Simulation summary

PaNTe (P4/nmm) by r2SCAN meta-GGA -> cell volume per atom 22.9 Å³ per atom
NbCu2Au15In2 (C2/m), (110) surface by r2SCAN meta-GGA -> E_surf 0.94 J/m2
tetragonal MgRh2Bi intermetallic (P4/nmm, #129) by DFT (PBEsol) -> net magnetization 0.00 μ_B/atom
orthorhombic Al2CS (Pmc21, #26) by HSE06 hybrid DFT -> calculated electronic band gap 3.04 eV